First-principles data

1. non-crystalline InGaZnO4 formed by cooling at 3 kelvin per picosecond, O atom (bonded to 1 In, 1 Ga and 1 Zn; 3.29 Å from the defect) at an O vacancy (charge 0; the missing O was bonded to 2 In, 1 Ga and 1 Zn; nearest metals Zn at 1.5 Å, In at 1.9 Å, Ga at 2.1 Å, In at 3.0 Å and Ga at 3.6 Å): HSE06 on r2SCAN geometries (remark: such values missed their lab check; a learned potential made the glass; includes a lasting rearrangement of the glass) quadrupole coupling C_Q of ¹⁷O 5.28 MHz
2. gas-phase ion-pair formation e⁻ + SiH3(Me-amd) → SiH2(Me-amd)⁺ + H⁻ + e⁻, Me-amd: N,N'-dimethylacetamidinato: CCSD(T)//ωB97X-D3(BJ) (remark: not checked against measurements) thermochemical threshold energy at 0 K 7.56 eV
3. reaction of MoF5(g) with 5/6 B2H6(g) to give Mo(s), 5/3 BF3(g) and 5/2 H2(g): optB88-vdW//rev-vdW-DF2 (remark: this method missed its lab check, putting depositions too far uphill) electronic reaction energy -4.41 eV, reaction free energy with each gas at 1 bar (200 °C) -5.76 eV, reaction free energy with each gas at 1 bar (300 °C) -6.00 eV, reaction free energy with each gas at 1 bar (400 °C) -6.23 eV
4. methyl-terminated amorphous SiO2 with residual OH (2.8 Si-CH3 and 1.4 OH per nm²), a model of SiOCH, reaction OH* + toluidine → C7H8N* + H2O (toluidine = p-toluidine), cell footprint 1.45 nm², gas pressure set to 10 Pa: transition-state theory on HSE06-D3(BJ)//r2SCAN+rVV10 (remark: r2SCAN+rVV10 missed its lab check on sticking probabilities; one patch of a glass that a learned potential made; the slab may have a lower form) log10 of the net rate per site in s⁻¹, ignoring competing reactions (150 °C) -12.1, log10 of the net rate per site in s⁻¹, ignoring competing reactions (250 °C) -10.2, log10 of the net rate per site in s⁻¹, ignoring competing reactions (350 °C) -8.9, log10 of the net rate per site in s⁻¹, ignoring competing reactions (450 °C) -8.0
5. amorphous Al2O3 surface bearing 7.2 OH groups per nm², MoCl5 adsorbed on a full inhibitor layer of ethanethiol (bound by EtSH + OH* → C2H5S* + H2O; 4.5 per nm²), less one molecule per cell,, simulation cell cross-section 1.11 nm²: transition-state theory on r2SCAN+rVV10 (remark: not checked against measurements; one patch of a glass that a learned potential made; the slab has a lower form; with estimated vibrations) Arrhenius activation energy of molecular desorption (400 °C) 1.49 eV, log10 of the prefactor of molecular desorption in s⁻¹ (400 °C) 18.7, log10 of the rate constant of molecular desorption in s⁻¹ (250 °C) 4.4, log10 of the rate constant of molecular desorption in s⁻¹ (400 °C) 7.6, log10 of the rate constant of molecular desorption in s⁻¹ (550 °C) 9.6
6. hydroxylated monoclinic HfO2(-111) surface (2.3 terminal OH/nm², 2.3 bridging OH/nm²), C atom (bonded to 2 H, C and S) of intact adsorbed BuSH, surface concentration Γ = 0.76 nm⁻²: PBEsol ΔSCF on r2SCAN+rVV10 geometries (remark: its lab check passed, but had no case like this) core-level C 1s binding energy (from the vacuum level of the adsorbate-free surface, calibrated to one measured line) 290.48 eV
7. amorphous In-Ga-Zn oxide (In:Ga:Zn = 1:1:2), O atom (neighbours Zn at 1.97 Å (which has 4 O), Zn at 2.06 Å (4 O), In at 2.16 Å (6 O), In at 2.26 Å (6 O); 3.02 Å from the defect) at an O vacancy (charge +1; the missing O was bonded to 2 In and 2 Zn; nearest metals Zn at 1.7 Å, In at 2.3 Å, In at 2.8 Å, Zn at 3.1 Å and Ga at 3.1 Å): LAK on r2SCAN geometries (remark: a learned potential made the glass; it may ionize in a larger cell; this form is never the stable one in HSE06) net s spin on the atom (in its PAW sphere) 0.008 electrons, net p spin on the atom (in its PAW sphere) 0.047 electrons
8. cubic TiN (Fm-3m), cleavage fracture on (110) planes, stepped cut, 4.23 × 5.98 Å cell: r²SCAN (remark: not checked against measurements; r2SCAN probably overstates the clean faces' magnetism) relaxed work of separation (both faces together, for the lowest structure found in r2SCAN) 4.52 J/m²